Q: What does TASK on r2SCAN geometries give for heavily doped Si (Fd-3m) with Bi substituting for 1.85% of the host atoms (9.2×10²⁰ cm⁻³) (neutral dopants on a regular lattice, r2SCAN cell of the dopant-free crystal, SOC off) (remark: not checked against measurements)?
A: The shift of the valence band edge on doping (aligned at the host's cores) is -0.021 eV, the spectral weight kept by the valence band edge is 98 %, the share of the valence band edge on Bi is 4.8 %, the shift of the conduction band edge on doping (aligned at the host's cores) is -0.112 eV, the spectral weight kept by the conduction band edge is 90 % and the share of the conduction band edge on Bi is 6.1 %.

Q: What does scalar-relativistic r2SCAN give for an isolated pair of neutral N and Bi atoms (lowest electronic state found)?
A: The highest occupied orbital energy (0.2 Å apart) is -2.72 eV, the highest occupied orbital energy (0.25 Å apart) is -2.00 eV, the highest occupied orbital energy (0.3 Å apart) is -2.64 eV, the highest occupied orbital energy (0.35 Å apart) is -2.77 eV, the highest occupied orbital energy (0.4 Å apart) is -2.48 eV and the highest occupied orbital energy (0.45 Å apart) is -2.31 eV.

Q: What does optB86b-vdW give for bilayer α-In$_2$Se$_3$ with oppositely polarized layers (tetrahedral sides outward) in AbBcA BaCcB registry (in-plane lattice strained +2% along both axes, site letters run upward, cations lowercase and anions uppercase) (remark: not checked against measurements)?
A: The valence band maximum relative to the vacuum above is -5.213 eV and the conduction band minimum relative to the vacuum above is -4.868 eV.

Task: estimate the r2SCAN meta-GGA result for Mo monovacancy in a-MoN (site-averaged) (remark: not checked against measurements; a learned potential made the glass; sites were chosen for an easy hop of the host's atom).
Answer: barrier for a neighbouring Mo atom to hop in 1.27 eV

Task: estimate the r2SCAN+rVV10//rev-vdW-DF2 result for the formation of BHN(C(CH$_3$)(NCH(CH$_3$)$_2$))(CH(CH$_3$)$_2$)* and H* from BH$_2$N(C(CH$_3$)(NCH(CH$_3$)$_2$))(CH(CH$_3$)$_2$)* on the (111) surface of copper (remark: the same calculation in rev-vdW-DF2 missed its lab check).
Answer: activation barrier from the adsorbed reactant 0.60 eV and energy of the transition state relative to the gas-phase reactant -1.03 eV

Q: What does r2SCAN+rVV10 give for the reaction BuNH2 → C4H10N* + H* (by N-H scission; BuNH2 = butylamine) on clean Mo(110) (1.12 nm² of surface per supercell)?
A: The N-H distance at the transition state (a bond that the reaction breaks) is 1.34 Å and the lower bound on the transition state's imaginary frequency is 1328 cm-1.

Q: What does r2SCAN meta-GGA give for O vacancy decorated with 2 H atoms near the amorphous SiO$_2$/amorphous InGaZnO$_4$ interface (d$_{int}$ = 0.7 Å (in a-InGaZnO$_4$, from interface #2)) (remark: one site in one model; one charge is only metastable; the same calculation in HSE06 missed its lab check)?
A: The transition level above valence band of amorphous InGaZnO4 (+2/0) is 2.19 eV.

Task: estimate the r2SCAN+rVV10 with PBEsol's Born charges and ε∞ result for lanthanum-doped TiO$_2$ anatase with interstitial hydrogen (2 La in place of Ti and 2 H_int in 8 formula units) (lowest-energy configuration in the search, zero-stress geometry, symmetry P-1, a ≤ b along the parent anatase axes, single-domain crystal at constant strain, 0 K) (remark: this method missed its lab check; the anatase cell is partly reconstructed).
Answer: mean static permittivity 22.9, static permittivity along a 26.5, static permittivity along b 25.8 and static permittivity along c 16.4

Q: What does r2SCAN+rVV10 on rev-vdW-DF2 geometries give for an ordered monolayer of the thiol C18H38S (R-SH → RS* + H*, R = octadecyl, H* on a surface anion) on bare rutile TiO2(110) (remark: not checked against measurements; sensitive to the slab's thickness; a small difference, which magnifies errors; at one density or more, protons moved, so the layer isn't quite the equation's product)?
A: The reaction energy per added molecule (on going from 2.61 to 3.49 per nm², negative if favourable) is -2.5 eV.

Q: What does HSE06 on r2SCAN geometries give for an In atom (bonded to 6 O; 3.60 Å from the defect) at an O vacancy (charge +2; the missing O was bonded to 3 In; nearest metals In at 2.2 Å, In at 2.3 Å, In at 2.3 Å, In at 3.6 Å and In at 3.6 Å) in amorphous oxide of In and Ga in the atomic ratio 3:1 (remark: such values missed their lab check, which had only other elements; a learned potential made the glass)?
A: The quadrupole coupling C_Q of ¹¹⁵In is 191 MHz.

Task: estimate the r2SCAN meta-GGA result for the HCP Ru(0001)–FCC Rh(111) contact (the lowest in energy of 3 small samples, listed from the bottom up, strained by up to 0.3%, close-packed rows parallel, with about 50% of the atoms exchanged at random between the two interfacial planes) (remark: the mixing is imposed, and needn't be stable).
Answer: shortest Ru-Rh distance (between the lower Ru and the upper Rh) 2.63 Å

Task: estimate the r2SCAN+rVV10 result for Al-substituted wurtzite Ga$_{0.75}$Sc$_{0.25}$N (8.33% cation-site substitution) (cell and ions relaxed to zero stress, single Ga$_{32}$Sc$_{12}$Al$_4$N$_{48}$ SQS cell) (remark: not checked against measurements).
Answer: electromechanical coupling kt² 8.0 %

Q: What does rev-vdW-DF2 give for Cl loss from cyclic CH(SiCl)CHCHCHCH* to cyclic CH(Si)CHCHCHCH* and adsorbed Cl on Si-terminated CoSi$_2$(111) (remark: this method missed its lab check)?
A: The activation barrier from the adsorbed reactant is 0.74 eV.

Q: What does HISS give for a Ru substitutional on Al in AlN (aluminum nitride) (M$_{tot}$ = 1 μ_B at q = 0, M$_{tot}$ = 2 μ_B at q = -1) (remark: the spin is unsure)?
A: The mass-weighted displacement ΔQ between the charge states (0/-1) is 1.04 amu^½ Å and the largest displacement of an atom between the charge states (0/-1) is 0.14 Å.

Q: What does DFT-LDA give for Lu-substituted wurtzite GaN (33.3% cation-site substitution) ((0001) thin film under -3% biaxial strain, one quasirandom Ga$_{32}$Lu$_{16}$N$_{48}$ supercell, monodomain state) (remark: the same calculation in r2SCAN+rVV10 missed its lab check)?
A: The piezoelectric constant d33,f of a clamped film (along its normal) is 3.08 pm/V.

Task: estimate the ωB97M-V//ωB97X-D3(BJ) result for the reaction Ga(SH)$_3$(g) + e⁻ → Ga(SH)$_2$(g) + SH⁻(g) (remark: not checked against measurements).
Answer: thermochemical threshold energy at 0 K 1.18 eV

Task: estimate the r2SCAN meta-GGA result for an O atom (neighbours Ga at 1.88 Å (which has 3 O), In at 2.10 Å (5 O), In at 2.14 Å (5 O); 2.59 Å from the defect) at an O vacancy holding one H (charge -1; as H on metal; the missing O was bonded to 3 In; nearest metals Ga at 1.6 Å, In at 2.1 Å, In at 2.1 Å, In at 2.2 Å and In at 3.9 Å) in amorphous 10:1:1 indium-gallium-zinc oxide (remark: such values missed their lab check; a learned potential made the glass; it may ionize in a larger cell; metals trap two of the electrons, and in HSE06 such forms are almost never as stable as charge +1).
Answer: quadrupole coupling C_Q of ¹⁷O 4.71 MHz and field-gradient asymmetry η 0.82

Task: estimate the r2SCAN meta-GGA result for MoSi$_2$ (molybdenum silicide) [I4/mmm] (C11b-type, [100] tensile test with a constant 2 GPa hydrostatic tensile preload, lateral and shear stresses relaxed, stress and strain zeroed at the preload).
Answer: strain enthalpy (at 1% tensile strain) 1.6 meV/atom, strain enthalpy (at 2.5% tensile strain) 9.5 meV/atom, strain enthalpy (at 5% tensile strain) 36.4 meV/atom, strain enthalpy (at 7.5% tensile strain) 78.2 meV/atom, strain enthalpy (at 10% tensile strain) 132.7 meV/atom and strain enthalpy (at 12.5% tensile strain) 197.8 meV/atom

Q: What does DD-r2SCAN give for Re on In's site in bixbyite In2O3 [Ia-3] (in its lowest form at each charge) (remark: the supercell may bias an open shell's anisotropy; not checked against measurements)?
A: The slope of the formation energy with tensile biaxial strain in the (001) plane (charge +2, Fermi level at the valence band top, minimum over orientations) is 25 meV/%, the slope of the formation energy with tensile biaxial strain in the (001) plane (charge +2, Fermi level at the valence band top, maximum over orientations) is 39 meV/%, the slope of the formation energy with tensile strain under uniaxial stress along [110] (charge +2, Fermi level at the valence band top, minimum over orientations) is 8 meV/% and the slope of the formation energy with tensile strain under uniaxial stress along [110] (charge +2, Fermi level at the valence band top, maximum over orientations) is 13 meV/%.

Q: What does r2SCAN meta-GGA give for an H atom (of a hydroxyl; nearest O at 0.977 and 2.17 Å; its O has In at 2.28 Å (which has 6 O), In at 2.30 Å (6 O), In at 2.31 Å (6 O)) at interstitial H (charge +1; as a hydroxyl; nearest metals In at 2.6 Å, Zn at 2.7 Å, In at 2.7 Å, Ga at 2.7 Å and In at 2.8 Å) in amorphous In-Ga-Zn oxide (In:Ga:Zn = 3:1:1) (remark: such values missed their lab check, which had only other elements; a learned potential made the glass)?
A: The quadrupole coupling C_Q of ²H is 0.265 MHz and the field-gradient asymmetry η is 0.03.

Q: What does r2SCAN meta-GGA give for N on O's site in a stack of amorphous SiO2 between Ru(0001) electrodes with 1.1 more O per nm² (4.4 Å from the electrode's outer plane at interface 1, in the amorphous SiO2, at a site bonded to 2 Si, 10.5×10¹³ per cm²) (remark: one site in one model; not checked against measurements)?
A: The formation energy at the electrode's Fermi level (against N2 molecules and O2 molecules) is 4.89 eV.

Q: What does a collision-limit estimate on PBE0-D3(BJ) give for the gas-phase reaction TaCl4(OEt) → TaCl4 + OEt (remark: not checked against measurements)?
A: The log10 of an upper bound on the high-pressure rate constant in s⁻¹ (200 °C) is -21.7, the log10 of an upper bound on the high-pressure rate constant in s⁻¹ (300 °C) is -14.5 and the log10 of an upper bound on the high-pressure rate constant in s⁻¹ (400 °C) is -9.4.

Task: estimate the r2SCAN meta-GGA result for a Ga atom (neighbours O at 1.84, 1.86 and 1.94 Å; H at 1.58 Å; nearest metal Zn at 2.85 Å; 1.58 Å from the defect) at an O vacancy holding two H (charge 0; as two H on metals; the missing O was bonded to 1 In, 1 Ga and 1 Zn; nearest metals Zn at 1.5 Å, Ga at 2.0 Å, In at 2.2 Å, Ga at 2.8 Å and Zn at 3.7 Å) in amorphous In-Ga-Zn oxide (In:Ga:Zn = 2:1:1) (remark: such values missed their lab check; a learned potential made the glass; the sign means little, as η is near 1).
Answer: quadrupole coupling C_Q of ⁷¹Ga -20.7 MHz and field-gradient asymmetry η 0.93

Q: What does r2SCAN meta-GGA give for an O atom (neighbours Ga at 1.78 Å (which has 4 O), Zn at 1.91 Å (4 O), Zn at 1.93 Å (4 O); 2.27 Å from the defect) at an O vacancy holding one H (charge +1; as H on metal; the missing O was bonded to 2 Ga and 1 Zn; nearest metals Ga at 1.8 Å, Zn at 2.0 Å, Ga at 2.5 Å, Zn at 3.1 Å and Ga at 3.3 Å) in amorphous Ga-Zn oxide (Ga:Zn = 2:1) (remark: not checked against measurements; a learned potential made the glass; without the cell's charged background, about 0.2 eV higher per unit of positive charge; with the core hole its sign may differ)?
A: The initial-state O 1s binding-energy shift (relative to its element's mean in the defect-free film) is -0.23 eV and the initial-state O 1s binding-energy shift (relative to the same atom without the defect) is 0.58 eV.